Computed values

- Fe₂Mn₃ (I4/mmm, tetragonal): PET-OMat-S (machine-learned potential) (remark: not the ground state) formation enthalpy 0.08 eV atom⁻¹
- Rb2Mg2SbBi (P4mm): GW (G₀W₀@PBE) calculated energy gap 0.97 eV
- FeCo₂Ni (P4/mmm, tetragonal): DFT (PBE) net magnetic moment μ 1.63 μB per atom
- Ag₅CuSn₂ (Pmm2, orthorhombic), +0.5% uniaxial deformation along [010]: DFT (PBE) cell volume per atom 18.7 A^3/atom
- CoCu₃ (P4/mmm, tetragonal): DFT (PBEsol) net magnetic moment μ 0.41 μB per atom
- ordered Sn₀.₂₅Ge₀.₇₅Se (Pm, monoclinic), +1% uniaxial deformation along [100]: GW (G₀W₀@PBEsol) calculated minimum direct energy gap 1.164 eV
- ZrGeTe (P4/nmm, tetragonal): PBE+D3(BJ) modulus of rigidity (Hill average) 64.99 GPa, E_Hill 159.8 GPa, elastic modulus C11 168.1 GPa, elastic modulus C12 68.61 GPa, elastic modulus C13 70.70 GPa, elastic modulus C33 133.4 GPa
- InLiO (P4/mmm, tetragonal), pressurized to 10 GPa: PET-MAD-S 1.6 (machine-learned potential) (remark: without LO-TO splitting) highest-frequency Γ mode without LO–TO splitting 417 cm^-1